rev-vdW-DF2 run on reaction ScCp3* → Sc(cyclo[CCHCHCHCH])Cp2* + H* on Sc/Si-terminated ScSi(010) (axes c < a < b) finished: length of the breaking C-H bond in the transition state = 1.63 Å, magnitude of the TS imaginary frequency with the slab atoms held fixed = 871 cm^-1, transition-state net Bader charge of the adsorbate = -1.39 e, ZPE correction to Ea,fwd = -0.18 eV
rev-vdW-DF2 run on elementary step Ir(acac)(CO)2* → Ir(CH3C(O)CC(CH3)O)(CO)2* + H* on Zn-precovered Ir(111) (15.5 Zn/nm²), 1.61 nm² cell, acac: acetylacetonate finished: length of the breaking C-H bond in the transition state = 1.90 Å, magnitude of the TS imaginary frequency with the slab atoms held fixed = 1071 cm^-1, transition-state net Bader charge of the adsorbate = -1.20 e, ZPE correction to Ea,fwd = -0.27 eV
rev-vdW-DF2 run on H abstraction from CH3CH(CH3)OH* to give CH3C(CH3)OH* and H* on Ru(0001) bearing 1.3 PhEt per nm², 1.59 nm² cell, PhEt: ethylbenzene finished: length of the breaking C-H bond in the transition state = 1.47 Å, magnitude of the TS imaginary frequency with the slab atoms held fixed = 823 cm^-1, transition-state net Bader charge of the adsorbate = -0.14 e, ZPE correction to Ea,fwd = -0.17 eV
rev-vdW-DF2 run on surface reaction cyclo[CH2CH2CH2CH2CH2](ads) → cyclo[CH2CH2CH2CH2CH](ads) + H(ads) on CoSi2(110) with mixed Co/Si termination finished: length of the breaking C-H bond in the transition state = 1.76 Å, magnitude of the TS imaginary frequency with the slab atoms held fixed = 714 cm^-1, transition-state net Bader charge of the adsorbate = -0.24 e, ZPE correction to Ea,fwd = -0.12 eV
rev-vdW-DF2 run on reaction Cu(hfac)* → Cu(CF3C(O)CC(CF3)O)* + H* on Al/Cu-terminated θ-CuAl2(101), hfac: hexafluoroacetylacetonate (remark: the barrier may be too low, as DFT didn't follow the whole path) finished: length of the breaking C-H bond in the transition state = 1.53 Å, magnitude of the TS imaginary frequency with the slab atoms held fixed = 1131 cm^-1, transition-state net Bader charge of the adsorbate = -2.90 e, ZPE correction to Ea,fwd = -0.21 eV
rev-vdW-DF2 run on elementary step cyclo[C(CO)CHCHCHCH]* → cyclo[C(CO)CCHCHCH]* + H* on the Pt(111) surface finished: length of the breaking C-H bond in the transition state = 1.57 Å, magnitude of the TS imaginary frequency with the slab atoms held fixed = 799 cm^-1, transition-state net Bader charge of the adsorbate = -0.05 e, ZPE correction to Ea,fwd = -0.14 eV
rev-vdW-DF2 run on reaction Ni(CH2CHCH2)(Cp)* → Ni(cyclo[CCHCHCHCH])(CH2CHCH2)* + H* on Ni-terminated δ-Ni2Si(100) (axes b < a < c) precovered with 4.8 I per nm², slab cell with a surface area of 1.05 nm² (remark: the layer rearranges into a higher form than its reference, and a lower one may exist) finished: length of the breaking C-H bond in the transition state = 1.60 Å, magnitude of the TS imaginary frequency with the slab atoms held fixed = 880 cm^-1, transition-state net Bader charge of the adsorbate = -0.77 e, ZPE correction to Ea,fwd = -0.21 eV
rev-vdW-DF2 run on *CH2CHCC → *CHCHCC + *H on the Al/Ru-terminated RuAl(110) facet finished: length of the breaking C-H bond in the transition state = 1.55 Å, magnitude of the TS imaginary frequency with the slab atoms held fixed = 775 cm^-1, transition-state net Bader charge of the adsorbate = -1.56 e, ZPE correction to Ea,fwd = -0.12 eV
rev-vdW-DF2 run on surface reaction C2H5(ads) + O(ads) → C2H4(ads) + OH(ads) on Rh(100) (remark: a lower path, on which other bonds change too, may exist) finished: length of the breaking C-H bond in the transition state = 1.44 Å, H-O bond length in the transition state (forming bond) = 1.44 Å, magnitude of the TS imaginary frequency with the slab atoms held fixed = 1300 cm^-1, transition-state net Bader charge of the adsorbate = -0.67 e, ZPE correction to Ea,fwd = -0.11 eV
rev-vdW-DF2 run on H abstraction from CH3CH2OH* to give CH3CHOH* and H* on Mo(110) bearing 1.7 PhEt per nm², 1.75 nm² cell, PhEt: ethylbenzene (remark: the search may have missed a lower arrangement of the layer) finished: length of the breaking C-H bond in the transition state = 1.50 Å, magnitude of the TS imaginary frequency with the slab atoms held fixed = 1064 cm^-1, transition-state net Bader charge of the adsorbate = -0.44 e, ZPE correction to Ea,fwd = -0.18 eV
rev-vdW-DF2 run on CH3C(CH2)CH3(ads) → CH3C(CH)CH3(ads) + H(ads) on Si-terminated Mo5Si3(110) finished: length of the breaking C-H bond in the transition state = 1.67 Å, magnitude of the TS imaginary frequency with the slab atoms held fixed = 999 cm^-1, transition-state net Bader charge of the adsorbate = -1.50 e, ZPE correction to Ea,fwd = -0.16 eV
rev-vdW-DF2 run on reaction CH* → C* + H* on Al-terminated Ni2Al3(10-11) finished: length of the breaking C-H bond in the transition state = 1.79 Å, magnitude of the TS imaginary frequency with the slab atoms held fixed = 1154 cm^-1, transition-state net Bader charge of the adsorbate = -2.85 e, ZPE correction to Ea,fwd = -0.14 eV